Calculated properties

Task: estimate the GW (G0W0 from PBE) result for LiBeBi intermetallic [P4/nmm].
Answer: calculated band gap 0.88 eV

Task: estimate the DFT (PBEsol) result for Ga2AlPAs2 [Cm] (-1% biaxial strain in the (001) plane).
Answer: calculated band gap 1.24 eV